We ran r2SCAN meta-GGA on PtBiSe (P213, cubic) and found that its mean Bader charge (Bi) is 0.83 e, its mean Bader charge (Pt) is -0.42 e and its mean Bader charge (Se) is -0.41 e.